{"compound": "monoclinic Na₄SnO₃", "space_group": "#9", "method": "MACE-MPA-0 (machine-learned potential)", "ΔH_f [eV atom⁻¹]": -1.51}
{"compound": "tetragonal Sr₂TiHfO₆", "space_group": "#123", "method": "DFT (PBEsol)", "cell volume per atom [Å3/atom]": 12.8}
{"compound": "Hf2CN", "space_group": "P4/mmm", "method": "DFT (r2SCAN)", "minimum optical phonon frequency ω_min at the Γ point (imaginary modes negative) [cm⁻¹]": 157.2}
{"compound": "rhombohedral YScIn₂N₄", "space_group": "#166", "system": "R3̄m ordering, 0% unlike pairs", "method": "DFT (PBEsol)", "ΔH_f [eV atom⁻¹]": -0.90}